Computed values

With rev-vdW-DF2//r2SCAN+rVV10, we obtain for the reaction Cl(g) → Cl(surface) on Cl-adsorbed Mo(100) (θ = 1.3 Cl/nm², initially adsorbate-free surface) (cell area 0.79 nm²) (remark: r2SCAN+rVV10 missed its lab check; a rebuilt layer, which a real surface needn't reach; r2SCAN+rVV10's magnetism here may be an artefact) an avg. reaction energy, zero to current coverage of -4.57 eV.

Calculations on the aqueous oxidation of the Si-Si bond of Si(OSiH3)2(SiH3)-SiH3 (a cluster model of silicon under its native oxide) by peracetic acid (3 extra explicit H2O, [etchant] = 1 M, multistep oxidation pathway) with r2SCAN-D4/SMD//B3LYP-D4 (remark: this method missed its lab check; the change with temperature is unreliable) yield a log10 k (Eyring, per bond, k in s⁻¹, 80 °C, 1 M etchant) of 1.6.

Calculations on the point defect $\mathrm{La_{In}}$ in ZB indium phosphide with HSE06 hybrid DFT (remark: this charge state isn't settled) yield a minimum La–P interatomic distance in charge state 0 of 2.75 Å and a La displacement from the ideal lattice site, charge state 0 of 0.33 Å.

With LAK on r2SCAN geometries, we obtain for an O atom (neighbours Ga at 1.91 Å (which has 4 O), Zn at 2.04 Å (4 O), In at 2.19 Å (6 O), In at 2.34 Å (4 O); 2.81 Å from the defect) at an O vacancy (charge +1; the missing O was bonded to 1 In, 1 Ga and 2 Zn; nearest metals In at 1.9 Å, Zn at 2.3 Å, Zn at 2.4 Å, Ga at 2.7 Å and Zn at 3.6 Å) in amorphous InGaZnO4 of low density (5.24 g/cm³) (remark: not checked against measurements; a learned potential made the glass; this form is never the stable one in HSE06) a one-third of the trace of the ¹⁷O hyperfine tensor of -102 MHz, a ¹⁷O hyperfine principal value (smallest in magnitude) of -94.0 MHz, a ¹⁷O hyperfine principal value (intermediate in magnitude) of -94.0 MHz and an oxygen-17 principal hyperfine parameter A of largest magnitude of -119 MHz.